Computed values

Co₄NiPtGa₆ (I4/mmm), at 5 GPa by GGA-PBEsol -> volume 11.8 Å³/atom
c-BN, +1% axial strain in the [001] direction by r²SCAN -> static permittivity 7.0; vs experimental value: unstrained BN (cubic, F-43m): static permittivity = 7.1 (300 K, IR reflectivity)
YNiGe (P63/mmc) by HSE -> lowest optical phonon at the zone centre (negative if imaginary) 32.85 cm⁻¹
Nb₅Mo₃C₄ (Cm) by PET-MAD-S 1.6 (machine-learned potential) -> volume 13.5 Å³/atom